Computed values

When an added F atom (bonded to 1 Si at 1.61 Å; 1.0 Å into the amorphous SiO2 from the Si0.5Ge0.5/SiO2 interface at the channel's upper face) at a Si dangling bond (backed by two Si and one Ge) with added F (charge 0; 0.2 Å into the amorphous SiO2 from the Si0.5Ge0.5/SiO2 interface at the channel's upper face) in a stack of HfO₂ with an interfacial layer of SiO₂ on Si₀.₅Ge₀.₅(001) strained to match silicon is calculated with hybrid DFT (HSE06) (remark: one small model of the interface; the alloy is an ordered stand-in), the IAO-derived net atomic charge q(F) in the ground state is -0.54 e.
We ran hybrid DFT (HSE06) on an added F atom (bonded to 1 Si at 1.63 Å and 1 Hf at 2.34 Å with an angle of 124°; 0.1 Å into the amorphous HfO2 from the interface) at an O vacancy with added 2 F (charge 0; 0.5 Å into the amorphous HfO2 from the interface) in a stack of a-HfO₂/a-SiO₂ stack (remark: one small model of the interface; includes a wider rearrangement of the stack) and found that its IAO-derived net atomic charge q(F) in the ground state is -0.49 e.